Computed values

A (101) slab of tetragonal molybdenum dioxide (5.2 Å thick layer) was studied in DFT-LDA, where its net magnetic moment equals 0.0 μB/atom.
Within r2SCAN+rVV10, Mn2FePd3Ni3 (space group R32) (remark: not the ground state) is found to have a net magnetic moment of 1.5 μB/atom.
Zn substituting for Pt (Zn_Pt) (site 4 of 5) in intermetallic Pt5Cu3 (space group P1) (substitution level 1/15) was studied in r²SCAN, where its density of states within about 0.4 eV of the Fermi level equals 0.742 states/eV per atom.
Mg substituting for Zn (8-fold site) in Au5AgZn4 (space group P4/mmm) (1 in 16) was studied in r²SCAN, where its density of states within about 0.4 eV of the Fermi level equals 0.233 states/eV per atom.
Cd2ZnS3 (space group Cm) was studied in GGA-PBEsol, where its median energy of the optical transitions equals 5.680 eV.
Within r²SCAN, Sn substituting for Si (Sn_Si) (next to 2 Fe and 7 Zr) in zirconium iron silicide (Zr3Fe2Si3) (space group Cmcm) (substitution level 1/18) is found to have a density of states within about 0.4 eV of the Fermi level of 0.754 states/eV per atom.
Within r2SCAN+SOC, intermetallic SrAg3Ga (space group I4mm) is found to have a formation energy of -0.2 eV/atom.
Within HISS, Hf substituting for Ti (Hf_Ti) in intermetallic Ti2RuAu (space group P4/mmm) (substitution level 1/16) is found to have a density of states within about 0.4 eV of the Fermi level of 0.496 states/eV per atom.
lanthanum lead oxide (La5Pb2O12) (space group C2/m) was studied in GGA-PBEsol, where its formation energy equals -2.6 eV/atom.
intermetallic Pd4Ag3 (space group I4/mmm) was studied in HSE, where its density of states within about 0.2 eV of the Fermi level equals 0.380 states/eV per atom.
A (001) slab of titanium iridium germanide (TiIrGe) (space group Pnma) (14.7 Å thick layer) was studied in r²SCAN, where its surface energy equals 2.2 J/m2.
Within HSE, a (001)-oriented slab of intermetallic Au2Ga5 (≈10-Å-thick layer, indices in the ordered crystal's lattice basis) is found to have a calculated band gap of 0.0 eV.